compound; case; functional; remark; result
interstitial oxygen near the interface of SiO2 on Si3N4; 1.4 Å into the amorphous Si3N4 from interface 2, bonded to 2 Si at charge +2, bonded to 2 Si at charge -2; HSE06; "one site in one model; the glass itself may hold the carrier; includes a wider rearrangement of the stack; its depth differs with its charge; this method missed its lab check"; "transition level above valence band of amorphous Si3N4 (+1/0) 0.76 eV; transition level below conduction band of amorphous Si3N4 (+1/0) 3.69 eV; transition level above valence band of amorphous SiO2 (+1/0) 3.09 eV; transition level below conduction band of amorphous SiO2 (+1/0) 4.39 eV"
an N vacancy near the interface of Si3N4 on GaN(1-100); 5.2 Å into the amorphous Si3N4 from interface 2, at a site bonded to 3 Si; HSE06; "one site in one model; one charge is only metastable; this method missed its lab check"; "transition level above valence band of amorphous Si3N4 (+1/-1) 2.96 eV; transition level below conduction band of amorphous Si3N4 (+1/-1) 1.49 eV; transition level above valence band of GaN (0/-1) 3.84 eV; transition level below conduction band of GaN (0/-1) -0.63 eV; transition level above valence band of amorphous Si3N4 (0/-1) 2.92 eV; transition level below conduction band of amorphous Si3N4 (0/-1) 1.52 eV"